| crystal | system | method | remark | result |
|---|---|---|---|---|
| a-In-Zn-O (cation ratio In:Zn = 1:2) | Zn atom (neighbours O at 1.98, 2.01 and 2.02 Å; H at 1.63 Å; nearest metal Zn at 2.68 Å; 1.63 Å from the defect) at an O vacancy holding one H (charge +1; as H on metal; the missing O was bonded to 3 Zn; nearest metals Zn at 1.7 Å, Zn at 1.8 Å, Zn at 2.7 Å, Zn at 2.9 Å and Zn at 3.2 Å) | LAK on r2SCAN geometries | such values missed their lab check; a learned potential made the glass | ⁶⁷Zn quadrupole coupling constant (C_Q) 27.2 MHz; asymmetry parameter of the nuclear quadrupole interaction 0.31 |
| amorphous Ga-Zn oxide (Ga:Zn = 5:1) | Zn atom (bonded to 4 O; 3.26 Å from the defect) at an O vacancy with one H 2.1 Å away (charge -1; as H on metal; the missing O was bonded to 3 Ga; the metals nearest to the vacant site are Ga at 1.5 Å, Ga at 1.6 Å, Ga at 2.1 Å, Ga at 3.2 Å and Zn at 3.3 Å) | r²SCAN | such values missed their lab check; a learned potential made the glass; metals trap two of the electrons | ⁶⁷Zn quadrupole coupling constant (C_Q) -13.6 MHz; asymmetry parameter of the nuclear quadrupole interaction 0.24 |
| a-Ga-Zn-O (cation ratio Ga:Zn = 1:5) | Zn atom (bonded to 4 O at 1.98 to 2.04 Å) (the higher in coupling of 2 such), no defects, quench #6 | r²SCAN | such values missed their lab check; a learned potential made the glass | ⁶⁷Zn quadrupole coupling constant (C_Q) 36.6 MHz; asymmetry parameter of the nuclear quadrupole interaction 0.18 |
| a-Ga-Zn-O (cation ratio Ga:Zn = 1:2) | Zn atom (bonded to 4 O; 3.36 Å from the defect) (the higher in coupling of 2 such) at an O vacancy holding one H (charge +1; as H on metal; the missing O was bonded to 1 Ga and 3 Zn; nearest metals Ga at 1.7 Å, Zn at 2.2 Å, Zn at 2.3 Å, Zn at 2.6 Å and Zn at 3.4 Å) | LAK on r2SCAN geometries | such values missed their lab check; a learned potential made the glass | ⁶⁷Zn quadrupole coupling constant (C_Q) 22.5 MHz |
| a-In-Zn-O (cation ratio In:Zn = 1:3) | Zn atom (bonded to 4 O; 2.51 Å from the defect) at interstitial H (charge +1; as a hydroxyl; nearest metals Zn at 2.3 Å, Zn at 2.4 Å, Zn at 2.5 Å, Zn at 2.8 Å and In at 3.3 Å) | r²SCAN | such values missed their lab check; a learned potential made the glass; includes a lasting rearrangement of the glass | ⁶⁷Zn quadrupole coupling constant (C_Q) 22.8 MHz; asymmetry parameter of the nuclear quadrupole interaction 0.82 |
| a-In-Zn-O (cation ratio In:Zn = 2:1) | Zn atom (bonded to 4 O at 1.89 to 2.16 Å), no defects, quench #6 | r²SCAN | such values missed their lab check; a learned potential made the glass | ⁶⁷Zn quadrupole coupling constant (C_Q) 23.7 MHz; asymmetry parameter of the nuclear quadrupole interaction 0.27 |
| amorphous mixed oxide of indium, gallium and zinc in the atomic proportions 1:3:6 | Zn atom (bonded to 4 O; 3.90 Å from the defect) at interstitial H (charge +1; as a hydroxyl; nearest metals Ga at 2.4 Å, Zn at 2.6 Å, Zn at 2.6 Å, Ga at 2.8 Å and Zn at 3.1 Å) | r²SCAN | such values missed their lab check; a learned potential made the glass | ⁶⁷Zn quadrupole coupling constant (C_Q) 24.2 MHz; asymmetry parameter of the nuclear quadrupole interaction 0.31 |
| amorphous mixed oxide of indium, gallium and zinc in the atomic proportions 2:1:3 | Zn atom (bonded to 4 O; 3.95 Å from the defect) at an O vacancy holding one H (charge -1; as H on metal; the missing O was bonded to 2 In and 2 Zn; nearest metals Zn at 1.5 Å, In at 1.7 Å, Zn at 2.1 Å, In at 2.5 Å and In at 3.5 Å) | r²SCAN | such values missed their lab check; a learned potential made the glass; it may ionize in a larger cell; metals trap two of the electrons, and in HSE06 such forms are almost never as stable as charge +1 | ⁶⁷Zn quadrupole coupling constant (C_Q) 25.2 MHz; asymmetry parameter of the nuclear quadrupole interaction 0.59 |
| a-In-Zn-O (cation ratio In:Zn = 1:5) | Zn atom (bonded to 4 O; 3.59 Å from the defect) (the lower in coupling of 2 such) at an O vacancy holding one H (charge +1; as H on metal; the missing O was bonded to 2 In and 2 Zn; nearest metals Zn at 2.0 Å, Zn at 2.0 Å, In at 2.2 Å, In at 2.9 Å and Zn at 3.2 Å) | HSE06 on r2SCAN geometries | such values missed their lab check; a learned potential made the glass | ⁶⁷Zn quadrupole coupling constant (C_Q) -19.7 MHz |
| amorphous mixed oxide of indium, gallium and zinc in the atomic proportions 1:1:4 | Zn atom (with a share of the trapped electrons; neighbours O at 1.94 and 2.06 Å; nearest metal Zn at 2.50 Å; 1.07 Å from the defect) at an O vacancy with one H 2.9 Å away (charge -1; as H on metal; the missing O was bonded to 4 Zn; the metals nearest to the vacant site are Zn at 1.1 Å, Zn at 1.6 Å, Zn at 2.2 Å, Zn at 3.2 Å and Zn at 3.3 Å) | LAK on r2SCAN geometries | such values missed their lab check; a learned potential made the glass; metals trap two of the electrons, and in HSE06 such forms are almost never as stable as charge +1; includes a lasting rearrangement of the glass | ⁶⁷Zn quadrupole coupling constant (C_Q) 40.6 MHz; asymmetry parameter of the nuclear quadrupole interaction 0.68 |
| amorphous mixed oxide of indium, gallium and zinc in the atomic proportions 1:1:2 | Zn atom (bonded to 4 O; 3.13 Å from the defect) at interstitial H (charge +1; as a hydroxyl; nearest metals Ga at 2.5 Å, In at 2.6 Å, In at 2.7 Å, Ga at 2.9 Å and Zn at 3.0 Å) | r²SCAN | such values missed their lab check; a learned potential made the glass | ⁶⁷Zn quadrupole coupling constant (C_Q) -24.5 MHz; asymmetry parameter of the nuclear quadrupole interaction 0.61 |
| amorphous Ga-Zn oxide (Ga:Zn = 1:1) | Zn atom (neighbours O at 1.87, 1.92, 2.02 and 2.08 Å; nearest metal Zn at 2.69 Å; 2.59 Å from the defect) at interstitial H (charge +1; as a hydroxyl; nearest metals Zn at 2.3 Å, Zn at 2.4 Å, Zn at 2.4 Å, Zn at 2.6 Å and Ga at 3.6 Å) | r²SCAN | such values missed their lab check; a learned potential made the glass | ⁶⁷Zn quadrupole coupling constant (C_Q) 20.1 MHz; asymmetry parameter of the nuclear quadrupole interaction 0.80 |
| amorphous mixed oxide of indium, gallium and zinc in the atomic proportions 5:1:3 | Zn atom (bonded to 5 O; 3.70 Å from the defect) at interstitial H (charge +1; as a hydroxyl; nearest metals In at 2.5 Å, Ga at 2.5 Å, Zn at 2.9 Å, In at 2.9 Å and In at 3.1 Å) | LAK on r2SCAN geometries | such values missed their lab check; a learned potential made the glass; includes a lasting rearrangement of the glass | ⁶⁷Zn quadrupole coupling constant (C_Q) 10.9 MHz |
| a-Ga-Zn-O (cation ratio Ga:Zn = 2:1) | Zn atom (bonded to 5 O; 3.06 Å from the defect) at an O vacancy (charge 0; the missing O was bonded to 2 Ga and 1 Zn; nearest metals Ga at 1.4 Å, Ga at 1.5 Å, Zn at 2.1 Å, Zn at 3.1 Å and Ga at 3.1 Å) | HSE06 on r2SCAN geometries | such values missed their lab check; a learned potential made the glass | ⁶⁷Zn quadrupole coupling constant (C_Q) -8.4 MHz |
| amorphous mixed oxide of indium, gallium and zinc in the atomic proportions 3:2:1 | Zn atom (bonded to 4 O; 2.09 Å from the defect) at an O vacancy (charge 0; the missing O was bonded to 1 In, 1 Ga and 1 Zn; nearest metals Zn at 2.1 Å, In at 2.3 Å, Ga at 2.5 Å, Ga at 2.6 Å and Zn at 3.2 Å) | LAK on r2SCAN geometries | such values missed their lab check; a learned potential made the glass | ⁶⁷Zn quadrupole coupling constant (C_Q) 32.1 MHz |
| amorphous In-Ga-Zn oxide (In:Ga:Zn = 3:1:2) | Zn atom (bonded to 5 O and 1 H; to 5 O without the defect; 1.81 Å from the defect) at an O vacancy with one H 2.3 Å away (charge -1; as H on metal; the missing O was bonded to 3 In and 1 Ga; the metals nearest to the vacant site are Ga at 1.8 Å, In at 2.1 Å, In at 2.3 Å, In at 2.7 Å and Zn at 3.0 Å) | LAK on r2SCAN geometries | such values missed their lab check; a learned potential made the glass; the structure isn't a minimum in HSE06; it may ionize in a larger cell; metals trap two of the electrons, and in HSE06 such forms are almost never as stable as charge +1 | ⁶⁷Zn quadrupole coupling constant (C_Q) -16.2 MHz |